crystal, space group, theory, remark, ω_max(Γ) [1/cm]
Rb₂Al₂PbSn, #99, MACE-MPA-0 (machine-learned potential), without LO-TO splitting, 206